DFT results

1. HfTiMnIn in P4mm, tetragonal: r²SCAN mean interband ε″ (800–2500 nm) 32
2. La3Si4 in Cmcm, orthorhombic: r²SCAN mean interband ε″ (800–2500 nm) 30